First-principles data

DFT-r2SCAN run on Zr2Al4C5 (space group R-3m, #166) finished: linear thermal expansion coefficient α_a at 300 K = 4.8 ppm/K, coefficient of linear thermal expansion (CLTE) parallel to b at 300 K = 4.8 ppm/K, α_c(300 K) = 8.3 ppm/K